DFT results

crystal; symmetry; system; method; remark; surface energy [J/m2]; measured
sinoite (disilicon dinitride oxide); -; (1 1 0) surface plane, 9.4 Å thick; CHGNet 0.3.0 (machine-learned potential); -; 1.6; -
dhcp cobalt metal; -; (0001) surface plane, 4.0 Å thick; MACE-MPA-0 (machine-learned potential); -; 2.2; Co (Fm-3m): mean surface energy 1.95 J/m² (solid at melting point)
TiSi3C4; P3m1; (11-20) surface, 4.7 Å film; PBEsol; -; 2.6; -
GaAuTe2; P3m1, No. 156; (11-20) surface plane, 8.8 Å thick; PET-OMat-S (machine-learned potential); -; 0.1; -
Ta3CN2; Amm2, No. 38; (0 1 0) surface plane, 4.5 Å thick; WC; doubtful: it includes the strain energy of another functional's geometry; 3.9; -
Bi2Ba2O2Se3; C2/m, No. 12; (0 1 0) surface plane, 4.2 Å thick; PBE; doubtful: it includes the strain energy of another functional's geometry; 0.4; -
Li2NbBiO6; R-3; (11-20) surface, 10.5 Å film; r2SCAN; doubtful: it includes the strain energy of another functional's geometry; 1.1; -
VTiC2; R-3m, No. 166; (11-20) surface plane, 6.0 Å thick; MACE-MPA-0 (machine-learned potential); -; 2.9; -
HfNbCN; R3m; (11-20) surface, 8.0 Å film; PBE; -; 2.9; -
PtZrSi; F-43m, No. 216; (1 1 0) surface plane, 10.7 Å thick; PBEsol; -; 2.2; -
Zn2CdTe3; P3m1, No. 156; (11-20) surface plane, 4.3 Å thick; SevenNet-0 (machine-learned potential); -; 0.1; -
dhcp palladium; -; (10-10) surface plane, 4.7 Å thick; PBE; doubtful: it includes the strain energy of another functional's geometry; 1.5; Pd (fcc, Fm-3m): mean surface energy 2.1 J/m²
TiTe2; Fd-3m; (001) surface, 5.4 Å film; PET-OMat-S (machine-learned potential); -; 0.3; -
NiTiGeSi; Pmn2_1, No. 31; (1 0 0) surface plane, 5.7 Å thick; PBEsol; -; 1.4; -
Mo2Nb2Ta2C3; C2/m, No. 12; (0 0 1) surface plane, 20.9 Å thick; PBE; doubtful: it includes the strain energy of another functional's geometry; 2.4; -
ordered Sc0.8Al0.2N; C2/m, No. 12; (1 0 0) surface plane, 13.6 Å thick; PET-OMat-S (machine-learned potential); -; 3.0; -
TiMoN; I-4m2; (100) surface, 6.4 Å film; PET-OMAD-S (machine-learned potential); -; 1.9; -
ordered Ta0.5Nb0.5N; P-6m2, No. 187; (11-20) surface plane, 5.9 Å thick; PBEsol; doubtful: it includes the strain energy of another functional's geometry; 3.4; -
In3P2Sb; P3m1; (11-20) surface, 4.3 Å film; PBEsol; -; 0.4; -
WTa2CN2; Amm2, No. 38; (0 1 0) surface plane, 9.2 Å thick; PBE; -; 3.2; -
CaSrPBr; P4/mmm, No. 123; (1 1 0) surface plane, 9.2 Å thick; r2SCAN; doubtful: it includes the strain energy of another functional's geometry; 0.3; -
FeNiB2; Amm2; (010) surface, 8.7 Å film; PET-OMat-S (machine-learned potential); -; 2.8; -
WNb; Cmmm, No. 65; (1 0 0) surface plane, 8.0 Å thick; PBEsol; -; 3.5; -
CsCl-type SiCo; -; (1 1 0) surface plane, 13.8 Å thick; PET-OMat-S (machine-learned potential); -; 0.8; -
ordered ZnSe0.5Te0.25S0.25; I-42m, No. 121; (1 0 0) surface plane, 8.5 Å thick; WC; doubtful: it includes the strain energy of another functional's geometry; 0.9; -
MoTiSi2; P2_1/m, No. 11; (0 1 0) surface plane, 9.9 Å thick; optB88-vdW; -; 2.1; -
NiFe; P2/m; (001) surface, 6.2 Å film; PBE; -; 2.0; -
ordered Mg0.75Zn0.25O; R-3m, No. 166; (11-20) surface plane, 6.0 Å thick; PET-OMAD-S (machine-learned potential); -; 2.1; -
trigonal tellurium; P3_221, No. 154; (0001) surface plane, 9.9 Å thick; MACE-MPA-0 (machine-learned potential); doubtful; 0.3; -
AlGa2Sb3; P3m1, No. 156; (11-20) surface plane, 6.5 Å thick; PBE; doubtful: it includes the strain energy of another functional's geometry; 0.5; -
ordered In0.25Al0.75N; P3m1, No. 156; (11-20) surface plane, 4.8 Å thick; PBE; doubtful: it includes the strain energy of another functional's geometry; 1.8; -
ScLa3; Imm2, No. 44; (1 0 0) surface plane, 7.2 Å thick; optB88-vdW; doubtful: it includes the strain energy of another functional's geometry; 0.9; -